Simulation summary

Compound & Symmetry & Theory & Result \\
\hline
orthorhombic Sc3IrMo4O16 & Immm & r2SCAN+U & energy of formation -2.5 eV per atom \\
orthorhombic PbB2O4(011) slab & Ama2 & r²SCAN & surface energy 0.5 J/m² \\